Simulation summary

We ran r²SCAN on a-Ni0.64Ir0.18P0.18 (remark: a learned potential made the glass) and found that its harmonic heat capacity (500 K) is 0.310 J/(g K) and its harmonic heat capacity (600 K) is 0.313 J/(g K).